compound	space group	system	functional	remark	γ$_{surf}$ [J m-2]
V$_3$Al(010)	#65	thickness t = 8.5 Å	GGA-PBEsol	-	2.10
Cu$_5$Zn$_2$Al(100)	#139	thickness t = 5.6 Å	HSE	doubtful: it includes the strain energy of another functional's geometry	1.38
Nb4RhPt3	P4/mmm	(110) surface, 7.9 Å film	GGA-PBEsol	-	2.75
Mg$_2$MnSe$_3$(100)	#44	thickness t = 6.3 Å	optPBE-vdW	not the ground state; doubtful: it includes the strain energy of another functional's geometry	0.59